Crystal & System & Method & Remark & Result \\
\hline
clean Ru(0001) surface & C atom (bonded to 3 H and Si; one of 6 alike) of intact adsorbed SiMe3(NHSiMe3), at a coverage of 0.99/nm² & r2SCAN ΔSCF on r2SCAN+rVV10 geometries & its lab check passed, but had no case like this; at best metastable, as a reacted form is lower; the hole is probably overscreened in this small cell; a charge-transfer final state, so the main line may lie higher & binding energy Eb of the carbon 1s level with respect to the Fermi energy after calibration to one experimental line 284.64 eV \\
dried non-crystalline SiO2 with strained, surface-exposed Si and free OH at an areal density of 1.4 nm⁻² & C atom (bonded to 3 H and C; 1.8 Å above the adsorbate-free surface's top heavy atom) of intact adsorbed Hf(MeCp)2Me(OMe), at a coverage of 0.69/nm² & r2SCAN ΔSCF on r2SCAN+rVV10 geometries & its lab check passed, but had no case like this; one small patch, and a learned potential made the glass; the surface is metastable, as it has a lower form & C 1s binding energy (referenced to the vacuum level of the adsorbate-free surface, calibrated to one measured line) 290.46 eV \\
clean α-Al2O3(0001) surface & C atom (bonded to 2 O, and to O of the surface) of intact adsorbed CO2, at a coverage of 0.73/nm² & HSE06 ΔSCF on r2SCAN+rVV10 geometries & less sure, as electrons probably drifted into a level that the hole pulls down & C 1s binding energy (referenced to the vacuum level of the adsorbate-free surface, calibrated to one measured line) 296.14 eV \\
bare amorphous InGaZnO4 & C atom (in C4H10Al; bonded to 3 H and C; C-C 1.53 Å) of reacted AlEt3 (split into C4H10Al (on O) and C2H5 (on Ga)), coverage 0.86 per nm² & PBEsol ΔSCF on r2SCAN+rVV10 geometries & its lab check passed, but had no case like this; one small patch, and a learned potential made the glass; other products may be lower & C 1s binding energy (referenced to the vacuum level of the adsorbate-free surface, calibrated to one measured line) 289.58 eV \\
Mo(110), with half a layer of O in threefold hollows (2×1) & C atom (bonded to 3 H and C; C-C 1.53 Å) of intact adsorbed GaEt3, coverage 0.89 per nm² & r2SCAN ΔSCF on r2SCAN+rVV10 geometries & its lab check passed, but had no case like this; at best metastable, as a reacted form is lower & binding energy Eb of the carbon 1s level with respect to the Fermi energy after calibration to one experimental line 283.98 eV \\
bare TiN(100) & C atom (bonded to O and Ru, and to Ti of the surface; one of 2 alike) of intact adsorbed tricarbonyl(2,3-dimethylbutadiene)ruthenium, coverage 0.86 per nm² & RPBE ΔSCF on r2SCAN+rVV10 geometries & its lab check passed, but had no case like this & binding energy Eb of the carbon 1s level with respect to the Fermi energy after calibration to one experimental line 285.39 eV \\
Si(100)-(2×1) with the dangling bond of every dimer atom saturated by one Cl & C atom (in C2H6In; bonded to 3 H and In; one of 2 alike) of reacted InMe3 (split into C2H6ClIn (with Cl from the slab, with no bond to the surface) and CH3 (on Si)), at a coverage of 0.85/nm² & r2SCAN ΔSCF on r2SCAN+rVV10 geometries & its lab check passed, but had no case like this; other products may be lower & C 1s binding energy (referenced to the vacuum level of the adsorbate-free surface, calibrated to one measured line) 289.12 eV \\
hydroxylated monoclinic ZrO2 (-111) facet with 4.5 μ-OH groups per nm² & C atom (bonded to 3 H and O) of intact adsorbed MeOH, at a coverage of 0.75/nm² & HSE06 ΔSCF on r2SCAN+rVV10 geometries & its lab check passed, but had no case like this; a bond of the surface opens & C 1s binding energy (referenced to the vacuum level of the adsorbate-free surface, calibrated to one measured line) 291.29 eV \\